r²SCAN ΔSCF run on diamond cubic Si (Fd-3m), In on Si's site next to Pt on Si's site, charge +1, atom: Si with 1 Pt at 2.34 Å and 3 Si at 2.36 to 2.37 Å, 2.3 Å from the defect (remark: such values missed their lab check; one k-point can split like atoms by about 0.3 eV; the frozen core may make Si's shifts 10 to 20% too large; less sure, as charge may have moved towards the hole) finished: Si 2p binding energy shift with respect to the pristine bulk = 0.47 eV, core-hole screening component of the silicon 2p XPS chemical shift vs. the defect-free crystal = -0.17 eV
r²SCAN+rVV10 run on 4-atom Au cluster supported on α-cristobalite SiO2(101) with a single-silanol density of 4.9 nm⁻², lowest-energy geometry found, no chemical reaction with the support (remark: this method missed its lab check; may include a change of the surface itself) finished: binding energy per atom relative to isolated adatoms (positive = bound) = 1.62 eV, E_detach (one atom to an isolated adatom) = 2.61 eV, formation energy per atom with respect to bulk metal = 1.66 eV, mean adsorption energy per atom relative to free atoms (positive = exothermic) = 2.16 eV, E_2 + E_2 − EN (adsorbed clusters, N the total number of atoms) = 0.97 eV
r2SCAN run on unsaturated bond on a Ge atom bonded to three other Ge atoms, close to the interface of GeO2 on Ge(001), 0.8 angstroms inside the germanium from interface 1 (remark: one site in one model; shallow levels aren't counted) finished: thermodynamically stable charge state across the entire band gap of Ge = -1 e
harmonic transition-state theory on RPBE//rev-vdW-DF2 run on the reaction Al(CH3)(Cp)* → Al(Cp)* + CH3* on Al-terminated RuAl(100) (remark: the saddle has no imaginary mode on a rigid slab) finished: log10 kf(200 °C) in s⁻¹ = 9.5, log10 kf(300 °C) in s⁻¹ = 10.2, log10 kf(400 °C) in s⁻¹ = 10.7, log10 of the backward rate constant in site⁻¹ s⁻¹ at 300 °C and unit coverages = 7.2
PBEsol on r²SCAN geometries run on MoN (Pnma), N-site Si (SiN) (remark: not checked against measurements; the perfect host can distort, which makes this less sure) finished: defect formation energy of dissolved Si, chemical potentials set by bulk Si and N2 = 4.19 eV
HSE06 run on TaIr (Pmma), r2SCAN structure, axes b < c < a finished: ρ₀λ product along a (constant mean free path approximation) = 12.6 ×10⁻¹⁶ Ω m², product of bulk resistivity and electron mean free path for current along b, with constant mean free path = 6.56 ×10⁻¹⁶ Ω m², ρλ along the c axis at constant λ = 10.2 ×10⁻¹⁶ Ω m², ρλ product (constant mean free path, from the direction-averaged conductivity) = 9.09 ×10⁻¹⁶ Ω m²
r2SCAN run on amorphous InGaZnO4 of low density (5.53 g/cm³), O atom (bonded to 1 In, 1 Ga and 1 Zn; 3.02 Å from the defect) at an O vacancy holding one H (charge -1; as H on metal; the missing O was bonded to 1 Ga and 2 Zn; nearest metals Zn at 1.8 Å, Zn at 2.5 Å, Ga at 2.7 Å, Zn at 3.4 Å and Ga at 3.8 Å) (remark: not checked against measurements; a learned potential made the glass; metals trap two of the electrons, and in HSE06 such forms are almost never as stable as charge +1; without the cell's charged background, about 0.2 eV higher per unit of positive charge; with the core hole its sign may differ) finished: O 1s XPS binding energy shift (initial-state approximation) referenced to the mean of all O sites in the defect-free film = -0.27 eV, change in the atom's initial-state O 1s binding energy on introducing the defect = -0.02 eV
r2SCAN run on Be-doped tetragonal (P42/nmc) Hf0.5Zr0.5O2 with Be on 3.12% of cation sites and compensating vacancies on 1.56% of O sites, in-plane lattice fixed to the polar phase's (111) plane at 0% biaxial strain, most stable orientation of this phase, one Zr16Hf15BeO63 special quasirandom structure (remark: not checked against measurements; the tetragonal cell is distorted, and is tetragonal only on average) finished: calculated energy band gap (counting any defect levels) = 4.56 eV
rev-vdW-DF2 run on Si in place of one W atom 1.2 Å below the Si-terminated tetragonal WSi2(112) surface, structural relaxation displaces silicon from the site finished: perpendicular height of silicon measured from the outermost atoms of the clean surface = -0.41 Å, shift of Si from its lattice site = 1.29 Å, distance d(Si–Si) to the nearest Si = 2.39 Å, q_Bader(Si) = -0.10 e, greatest distance moved by a host atom = 1.14 Å
rev-vdW-DF2 run on clean Co(0001), ordered monolayer of the phosphonic acid C2H7O3P (R-PO(OH)2 → RPO3H* + ½ H2, R = ethyl), packing density 4.76 molecules/nm², 1 per supercell (remark: this kind of calculation missed its lab check; such changes were mostly too negative) finished: Φ_coated − Φ_uncoated = -1.69 eV
rev-vdW-DF2 run on O/Ir(111) penetration TS, the most weakly bound atom of an adsorbed layer of 10.3 O atoms/nm² (6 per cell), with the others left on the surface, between its most stable site up to 2.15 Å deep and that 2.15 to 4.3 Å deep finished: perpendicular height of oxygen measured from the outermost atoms of the clean surface = -3.18 Å, closest oxygen–iridium contact distance = 1.89 Å, distance d_O–O to the nearest neighbouring O of the overlayer = 5.00 Å, q_Bader(O) = -0.83 e
HSE06 run on interstitial hydrogen in amorphous indium zinc oxide (In:Zn = 5:1), Δμ = 0 relative to ½H2, EF = CBM, sample 5 with 174 atoms (remark: a learned potential made the glass; not checked against measurements) finished: ΔEf of the most stable configuration among the sites, q = +1 = -1.66 eV, defect formation energy at the lowest-energy site (q = -1, only the hydride counted for q = -1) = 0.90 eV
rev-vdW-DF2 run on splitting of adsorbed CH3NH2 into adsorbed CH3NH and one hydrogen adatom on the nitrogen-terminated (10-11) plane of epsilon-phase TaN finished: length of the breaking N-H bond in the transition state = 1.39 Å, magnitude of the imaginary frequency at the transition state in the rigid-slab approximation = 1302 cm-1, net QTAIM charge on the adsorbate in the transition state = -0.38 e, zero-point energy correction to the forward activation energy = -0.20 eV
HSE06 run on Lu2Ni2In (Cmmm), r2SCAN-relaxed structure, c < a < b finished: areal ballistic conductance for transport normal to the (001) plane = 0.548 ×10¹⁵ S/m², areal ballistic conductance for transport normal to the (100) plane = 0.627 ×10¹⁵ S/m², areal ballistic conductance for transport normal to the (010) plane = 0.312 ×10¹⁵ S/m², areal ballistic conductance for transport normal to the (110) plane = 0.619 ×10¹⁵ S/m², areal ballistic conductance for transport normal to the (101) plane = 0.683 ×10¹⁵ S/m², areal ballistic conductance for transport normal to the (011) plane = 0.557 ×10¹⁵ S/m²
PBE0-D3(BJ) run on gaseous Si(iPr)(NMe2)3 finished: permanent dipole moment = 0.46 D, highest occupied molecular orbital (HOMO) energy = -5.72 eV, calculated HOMO–LUMO gap = 5.46 eV, E_ZPE = 901.9 kJ/mol, standard entropy S° at 298 K = 568 J/(mol K), calculated harmonic wavenumber of the strongest IR absorption band = 2977 cm-1
B2GP-PLYP-D3(BJ)//ωB97X-D3(BJ) run on gas-phase dissociative ionization e⁻ + InBr3(py) → InBr2(py) + Br⁺ + 2 e⁻, py: pyridine (remark: not checked against measurements) finished: Eth (thermochemical, 0 K) = 15.17 eV
rev-vdW-DF2 run on CH3C* → CH3* + C* on Al/Ir-terminated IrAl(110) (remark: not checked against measurements) finished: reaction energy E_rxn, non-interacting separate adsorbates = 1.19 eV
LAK on r²SCAN geometries run on amorphous mixed oxide of indium, gallium and zinc in the atomic proportions 2:2:1, O atom (bonded to 1 In and 2 Ga; 3.56 Å from the defect) at interstitial H (charge -1; as H on metal; nearest metals Ga at 1.6 Å, Ga at 2.4 Å, Zn at 2.5 Å, Zn at 3.0 Å and In at 3.5 Å) (remark: such values missed their lab check; a learned potential made the glass; usually not the lowest form at this charge; includes a lasting rearrangement of the glass) finished: ¹⁷O quadrupolar coupling constant C_Q = 5.73 MHz
r²SCAN+rVV10 run on TiO2:Al (rutile, 2 Al_Ti + 1 V_O in 16 f.u.), film orientation: (110), biaxial strain: +1%, space group: Cm, configuration: lowest in energy found, axes: ideal rutile cell with a ≤ b (remark: not checked against measurements; the rutile cell can't hold a distortion that may lower it; for one orientation of the dopants; undoped rutile TiO2 comes out much too soft; includes local shifts around the defects) finished: mean Ti polar displacement along the a axis = 0.036 Å, mean polar off-centring of titanium along the b axis = 0.036 Å, c component of the average Ti polar displacement = 0.038 Å
scalar-relativistic PBE0 run on Be + Sb system (two neutral atoms in free space), lowest-lying state found, measured from the free-atom dissociation limit (remark: not checked against measurements) finished: E_int at R = 0.4 Å = 832.3 eV, E_int at R = 0.45 Å = 619.0 eV, E_int at R = 0.5 Å = 471.9 eV, E_int at R = 0.6 Å = 280.0 eV, E_int at R = 0.7 Å = 168.5 eV, E_int at R = 0.8 Å = 104.1 eV
optB88-vdW//rev-vdW-DF2 run on Cu(111) with adsorbed CH3CHCH2 (remark: the same calculation in rev-vdW-DF2 missed its lab check on binding energies) finished: ΔG of adsorption at 200 °C and a pressure of 10 Pa, harmonic adsorbate model = 0.72 eV, ΔG of adsorption at 300 °C and a pressure of 10 Pa, harmonic adsorbate model = 0.96 eV, ΔG of adsorption at 400 °C and a pressure of 10 Pa, harmonic adsorbate model = 1.20 eV
B2GP-PLYP-D3(BJ)//ωB97X-D3(BJ) run on the gas-phase dissociative electron attachment e⁻ + TaF4Cl → TaF3Cl + F⁻ (remark: not checked against measurements) finished: Eth (thermochemical, 0 K) = 2.56 eV
r2SCAN run on oxygen-vacancy–nitrogen complex near the interface of an amorphous HfO2 film on amorphous InGa3Zn2O8, 1.0 Å from interface 1 on the amorphous HfO2 side (remark: one site in one model; includes a wider rearrangement of the stack; the same calculation in HSE06 missed its lab check) finished: Fermi level above the amorphous InGa3Zn2O8 VBM at which charge states +4 and +3 have equal formation energy = 1.24 eV, Fermi level above the amorphous InGa3Zn2O8 VBM at which charge states +3 and -1 have equal formation energy = 1.48 eV
HSE06 run on 4H-SiC, Ge–vacancy complex (GeSi–VC), 4H polytype, charge -1, spin 1/2, on the hexagonal site of C and the hexagonal site of Si, about C1 symmetry, nucleus: Si with 3 C at 1.88 to 1.91 Å, with the most spin finished: N↑ − N↓ in the atom's Voronoi cell = 0.367 electrons, spin-up minus spin-down s occupation in the atom's PAW sphere = 0.049 electrons, atomic p spin population ρp (PAW sphere) = 0.136 electrons, d-orbital spin population in the atom's PAW sphere = 0.003 electrons
ωB97M-V//ωB97X-D3(BJ) run on the gas-phase dissociative electron attachment e⁻ + HiPr-amd → CH3CHNC(CH3)NHCH(CH3)2⁻ + CH3, parent molecule: N,N'-diisopropylacetamidine (remark: not checked against measurements) finished: Eth (thermochemical, 0 K) = 3.18 eV
RPBE//rev-vdW-DF2 run on SiH3Br adsorbed on Si-terminated C49-TiSi2(021) (axes a < c < b) (remark: the same calculation in rev-vdW-DF2 missed its lab check; some starts fell apart, so it may be short-lived) finished: E_ads (negative if bound) = 0.33 eV, formation energy relative to SiH4(g), HBr(g) and H2(g) = -0.35 eV
scalar-relativistic r²SCAN run on an isolated pair of neutral Be and K atoms, lowest electronic state found, the interaction energy over the bare nuclei's repulsion (remark: not checked against measurements) finished: screening function χ at an internuclear separation of 0.7 Å = 0.0653, screening function χ at an internuclear separation of 0.8 Å = 0.0503, screening function χ at an internuclear separation of 0.9 Å = 0.0376, screening function χ at an internuclear separation of 1 Å = 0.0278, screening function χ at an internuclear separation of 1.1 Å = 0.0207, screening function χ at an internuclear separation of 1.2 Å = 0.0156
r²SCAN-D4//ωB97X-D3(BJ) run on gaseous BCl2(OEt), name: dichloro(ethoxy)borane (remark: not checked against measurements) finished: VIE = 10.62 eV, adiabatic ionization potential = 10.17 eV
scalar-relativistic PBE0 run on Tl + Pb system (two neutral atoms in free space), lowest state found, head-on (180° c.m. scattering), c.m. energies (remark: not checked against measurements; lacks spin-orbit coupling, which matters here) finished: distance of closest approach r0 at E = 1 eV = 2.225 Å, distance of closest approach r0 at E = 3 eV = 2.093 Å, distance of closest approach r0 at E = 10 eV = 1.864 Å, distance of closest approach r0 at E = 30 eV = 1.618 Å, distance of closest approach r0 at E = 100 eV = 1.337 Å
RPBE on r²SCAN geometries run on fluorinated monoclinic HfO2(-111) surface with 18.3 F atoms per nm², one impact of a neutral 25 eV Ar atom, incident along the normal, aimed at a point 0.1 Å from the highest Hf atom, on a line that passes 0.54 Å from F 1.8 Å above the top and 0.10 Å from Hf at the top, slab at 0 K (remark: not checked against measurements; one trajectory, not a mean) finished: lasting change in total energy on going from the undisturbed target and free incident particle to the relaxed target plus any departed particles at rest = 1.00 eV
rev-vdW-DF2 run on a bilayer of MoSSe (S-Mo-Se from the bottom) on WSe2 in AbA CbC stacking, sites lettered from the bottom, anions in capitals, strained to a common lattice (remark: not checked against measurements) finished: VBM relative to the vacuum level above = -4.697 eV, conduction band minimum relative to the top vacuum level = -4.020 eV
ωB97M-V with measured sublimation enthalpies and rev-vdW-DF2's formation energy of the solid run on reaction 3 Rh(acac)3(g) + 4 SiH3CH3(g) → Rh3Si4(s) + 9 CH3CCH(g) + 35/4 CH2CO(g) + 9/2 CO(g) + 12 H2(g) + 19/4 H2O(g), acac: acetylacetonate (remark: this method missed its lab check) finished: reaction enthalpy at 298 K = 26.19 eV